compound  case  functional  remark  result
defect complex of an oxygen vacancy and an added sulfur atom near the a-HfO2/a-InGa3Zn2O8 heterointerface  0.2 Å into the a-HfO2 from interface 1  HISS  one site in one model; a metastable level in HSE06; includes a wider rearrangement of the stack; the same calculation in HSE06 missed its lab check  thermodynamic charge-state transition energy (+1/0) measured from the valence band top of amorphous InGa3Zn2O8 2.38 eV
an O vacancy with added H near the interface of amorphous Al2O3 on amorphous InGa3Zn2O8  0.7 Å into the amorphous Al2O3 from interface 1  TASK  one site in one model; the passivant doesn't stay bonded at the defect; includes a wider rearrangement of the stack; the same calculation in HSE06 missed its lab check  thermodynamic charge-state transition energy (+3/+1) measured from the valence band top of amorphous InGa3Zn2O8 1.98 eV